Simulation summary

With r²SCAN, we obtain for KGe₂N₃ [Cmc2₁] a magnetic moment of 0.0 μB/atom.